Computed values

LaSrO4 (Cm, no. 8) (+2.25% biaxial strain in the (100) plane) was studied in r²SCAN, where its out-of-plane strain normal to (100) equals -2.327 %.